Si2CSn (space group Pmn2_1)
functional: r²SCAN
hole mass (harmonic mean over directions): 0.235 m_e